First-principles data

Q: What does PET-OMat-S (machine-learned potential) give for HfSnS4 in I41/a (remark: without LO-TO splitting)?
A: The highest-frequency Γ mode without LO–TO splitting is 371 1/cm.

Q: What does MACE-MPA-0 (machine-learned potential) give for MnMoN2 in P-6m2 (remark: not the ground state)?
A: The V/N is 9.2 Å³ per atom.

Q: What does DFT (r2SCAN) give for the indium lithium oxide InLiO in P4/mmm, #123 ((110) plane strained biaxially by -1.6%)?
A: The calculated energy gap is 0.00 eV.

Q: What does HSEsol give for RbZnF3 in Pm-3m (on the lattice of RbCdF3)?
A: The calculated energy gap is 5.28 eV.

Q: What does DFT-PBEsol give for Ba4HfZrTi2O12 in I4/mmm, #139 ((001) plane strained biaxially by +1%)?
A: The unit-cell parameter a is 8.217 angstrom, the cell length c is 8.155 angstrom, the density is 6.676 g cm⁻³, the avg. NN distance rNN is 2.187 angstrom, the minimum distance from Zr to its nearest neighbors is 2.047 angstrom and the distance from Zr to its farthest first-shell neighbor is 2.120 angstrom.

Task: estimate the HSE06@PBE result for Pb4Zr2Sb2O13 in Imm2, #44 (at a pressure of 6 GPa).
Answer: calculated energy gap 2.51 eV

Q: What does SevenNet-0 (machine-learned potential) give for B2NP in R3m, #160 (+3% biaxial (0001) strain at constant perpendicular cell length)?
A: The frequency of the lowest Γ-point optical mode (negative values denote imaginary frequencies) is 269.5 1/cm.

Task: estimate the hybrid DFT (HSE06) result for the lithium copper chloride LiCuCl2 in P4/mmm, #123.
Answer: calculated Eg^dir 3.509 eV

Task: estimate the DFT (LDA) result for a two-dimensional structure of diantimony tritelluride (Sb2Te3) (both in-plane lattice constants changed by +2%).
Answer: strain energy Es 6.436 meV per atom and avg. in-plane σ2D (tension > 0) 1.585 N/m

Task: estimate the DFT-PBE result for the indium gallium aluminum nitride In6GaAlN8 in Pm, #6 (at a pressure of 12 GPa).
Answer: calculated energy gap 0.25 eV

Task: estimate the DFT-PBEsol result for Co8GeN in P-42m, #111.
Answer: ΔHf 0.29 eV atom⁻¹

Task: estimate the DFT (r2SCAN) result for TaSbO5 in Pmc2_1, #26.
Answer: harmonic average of the effective mass of holes over crystal directions 1.785 m₀

Task: estimate the DFT-PBEsol result for ordered Mg0.25Zn0.75Te in P6_3mc, #186.
Answer: ΔHf -0.49 eV atom⁻¹

Q: What does DFT (LDA) give for cubic BaTiO3 in Pm-3m (+5.4% shear strain between [110] and [001])?
A: The avg. NN distance rNN is 2.126 angstrom, the minimum distance from O to its nearest neighbors is 1.973 angstrom and the distance from O to its farthest first-shell neighbor is 1.974 angstrom.

Q: What does PET-OMat-S (machine-learned potential) give for RuPt5GeSi5 in Pm, #6?
A: The ΔHf is -0.55 eV atom⁻¹.

Q: What does MACE-MPA-0 (machine-learned potential) give for ordered FeGe0.5Si0.5 in P-6m2, #187?
A: The ΔHf is -0.23 eV atom⁻¹.